DFT results

Si: the Si(001) surface with 1 B and 2 Si added, structure 954c66 by PBEsol => energy change from the start -2.32 eV
HfO2: monoclinic HfO2 with 3 H added, in charge state +1, structure a3944b by PBEsol => energy change from the start -1.08 eV
SiO2: α-quartz with 1 B added, and 1 O and 1 Si removed, in charge state −1, structure 1a5f15 by r²SCAN => energy change from the start -4.38 eV